formula & space group & method & ΔH$_f$ [eV atom⁻¹] \\
\hline
monoclinic Cu$_2$SiS$_3$ & Cc, monoclinic & B3LYP & -0.58 \\
monoclinic Zn$_3$(AsO$_4$)$_2$ & P2$_1$/c, monoclinic & r2SCAN+rVV10 & -1.55 \\